First-principles data

ordered Ir3Te7.5Se0.5 (space group P-1, triclinic), distant pair
functional: LDA
mean density of states in a window of roughly ±0.4 eV centred on E_F: 0.336 states/eV per atom

MgYPd (space group P-62m, hexagonal), Cd incorporated on the Mg sublattice, 1 in every 9 substituted
functional: HSEsol
mean density of states in a window of roughly ±0.4 eV centred on E_F: 0.612 states/eV per atom

Ti3AlC (space group R-3m), Tl substituting for Al, 1 in 7
functional: r²SCAN+rVV10
mean density of states in a window of roughly ±0.4 eV centred on E_F: 0.647 states/eV per atom

ZrTi2Si2 (space group P4/mbm, tetragonal)
functional: r²SCAN
mean density of states in a window of roughly ±0.4 eV centred on E_F: 0.691 states/eV per atom
Ti3Si2–Zr3Si2 mixing energy (P4/mbm endmembers as reference): 64.40 meV atom⁻¹